rev-vdW-DF2 predicts that the AlH(CH3) adsorbate on the Al termination of Al3Ti(110) with an existing CH3 adlayer (8.6 CH3 nm⁻²) (1.4 nm² cell) (remark: the surface itself rearranges; the layer rearranges into a lower form than its reference; an adsorbed state may be short-lived; the layer has a lower arrangement that the search missed; the layer is metastable) has a work function change on adsorption of 0.04 eV and a highest harmonic wavenumber of the adsorbate of 3048 cm-1.

rev-vdW-DF2 gives Ru(C2H5)Cp(CO)2 adsorbed on Ru(0001) precovered with 7.5 NH per nm² (1.59 nm² cell) (remark: the layer has a lower arrangement that the search missed) a work function change on adsorption of 0.08 eV.

r2SCAN+rVV10 gives SiF4 adsorbed on bare Ti(0001) (coverage 0.84 per nm², intact) (remark: the slab's magnetism is unchecked; the slab's magnetism is probably much exaggerated; at best metastable, as a reacted form is lower in r2SCAN+rVV10) a work function change on adsorption of 0.73 eV and a magnitude of the adsorbate's Hirshfeld spin moment of 0.24 μB.

rev-vdW-DF2 predicts that NH2 on Si-terminated tetragonal MoSi2(112) with 16.9 preadsorbed Si atoms/nm² (1.24 nm² cell) (remark: the surface itself rearranges; the layer rearranges into a lower form than its reference) has a work function change on adsorption of -0.39 eV.